Calculations on a sheet of Nb3ReSe8 in Cm (1 layer) with r²SCAN+D3(BJ) yield a formation energy of -0.8 eV/atom. Calculations on Ag2 Be1 Sn1 Te4 in I-42m, No. 121 with r2SCAN meta-GGA yield a formation energy of -0.2 eV/atom. With vdW-DF-cx, we obtain for Co2 In1 Ni2 Sb2 Sn1 in Pmm2, No. 25 a formation energy of 0.0 eV/atom. Calculations on Ga4 S6 Se1 Te1 Tl4 in Cm, No. 8 with r2SCAN meta-GGA yield a formation energy of -0.4 eV/atom. With optB88-vdW, we obtain for a 2D slab of Pt3 S9 Se1 Sn2 in Cm, No. 8 (1L) (remark: doubtful: it includes the strain energy of another functional's geometry) a formation energy of -0.4 eV/atom. With AM05, we obtain for Ge1 Si1 Sn3 in Imm2, No. 44 (remark: doubtful: it includes the strain energy of another functional's geometry) a formation energy of 0.1 eV/atom. Calculations on Ag5 In2 Sn1 in Pmmm, No. 47 with r²SCAN+SOC yield a formation energy of 0.0 eV/atom. With PET-OMat-S (machine-learned potential), we obtain for Mo1 Ru5 Ta1 W1 in Cm, No. 8 a formation energy of -0.1 eV/atom. With DFT (PBEsol), we obtain for Fe2 Hf5 Ni2 Zr7 in C2, No. 5 a formation energy of -0.1 eV/atom. Calculations on Ag1 Bi6 In12 in R-3, No. 148 with HSE06 hybrid DFT (remark: doubtful: it includes the strain energy of another functional's geometry) yield a formation energy of 0.1 eV/atom. With DFT-LDA, we obtain for AuHf in P4/nmm (remark: doubtful: it includes the strain energy of another functional's geometry) a formation energy of -0.6 eV/atom. With r²SCAN+rVV10, we obtain for Ag1 Li1 Mn2 Se6 Ti1 in P312, No. 149 (remark: doubtful: it includes the strain energy of another functional's geometry) a formation energy of -0.9 eV/atom. With r²SCAN+D3(BJ)-ATM, we obtain for Mg2Rh2Zn in P4/mbm a formation energy of -0.4 eV/atom. Calculations on Ag8 Pt1 in I4/mmm, No. 139 with PET-OMat-S (machine-learned potential) yield a formation energy of 0.0 eV/atom. With HSE06+D3(BJ), we obtain for Ni1 Se6 V2 in C2/m, No. 12 (remark: doubtful: it includes the strain energy of another functional's geometry) a formation energy of -0.6 eV/atom. With N12, we obtain for Ba2 F6 Pb1 in Immm, No. 71 (remark: doubtful: it includes the strain energy of another functional's geometry) a formation energy of -3.5 eV/atom.